Simulation summary

clean a-HfO2, etch step *Hf + *OH + HBr(g) → *Hf-Br + H2O(g) (HBr turning OH into H2O; once the site has reacted with 1 HBr), 1.19 nm² surface cell by r2SCAN+rVV10 (remark: not checked against measurements; one patch of a glass that a learned potential made; the barrier may be largely the molecule's release from another site) → activation barrier relative to the adsorbed state 1.45 eV, transition-state energy relative to the separated reactants 0.74 eV, reverse reaction barrier with the products still adsorbed 0.73 eV
Cl-covered Si(001)-2×1, reaction P(SiH3)3(g) + Cl* → P(SiH3)2* + SiH3Cl(g) (exchange with a surface group; the two bonds swap partners) at a surface Ge atom next to Si, 2.36 nm² surface cell by RPBE//r2SCAN+rVV10 (remark: not checked against measurements) → activation barrier relative to the adsorbed state 2.34 eV, transition-state energy relative to the separated reactants 2.56 eV, reverse activation barrier measured from the adsorbed final state 0.59 eV